Calculated properties

compound & space group & case & theory & remark & VBM depth below vacuum [eV] & measured \\
\hline
Ga$_2$NP & R3m & (11-20) facet, 7.0 Å thick layer & GGA-PBEsol & - & 5.32 & - \\
ordered Na$_2$S$_{0.5}$Se$_{0.5}$ & P4/mmm & (101) facet, 7.7 Å thick layer & r²SCAN & - & 4.16 & - \\
ZnO & F-43m & (110) surface, 11.3 Å film & HSE06@PBE & - & 7.41 & ZnO (P63mc): ionisation energy 7.47 eV (valence band maximum relative to vacuum) \\
In2GaSb3 & P3m1 & (11-20) surface, 6.8 Å film & GGA-PBE & - & 4.47 & - \\
Ga2PAs & C2/m & (001) surface, 6.7 Å film & GGA-PBEsol & - & 5.01 & - \\
AlAsGa$_2$Sb$_2$ & Imm2 & (100) facet, 4.3 Å thick layer & GGA-PBEsol & - & 4.94 & - \\
zinc-blende Si$_{0.5}$Ge$_{0.5}$ & - & (110) facet, H-terminated 5.9 Å slab & HSE06@PBE & - & 5.05 & - \\
wurtzite MgO & P63mc & (11-20) surface, 8.3 Å film & HSE06@PBE & - & 6.96 & MgO (Fm-3m): ionisation energy 6.7 eV (MIES) \\
As$_2$Br$_2$HfTi & Pm & 2D sheet, 1-layer & LDA & doubtful & 4.90 & - \\
aluminium nitride & - & film with its surfaces parallel to the (110) planes, roughly 11 Å in thickness, outermost Al sites occupied by Ga & HSE & - & 6.81 & - \\
ordered PbS$_{0.5}$Se$_{0.5}$ & P4/mmm & (110) facet, 6.0 Å thick layer & LDA & - & 4.58 & - \\
In2GaS3 & - & sheet & LDA & - & 6.48 & - \\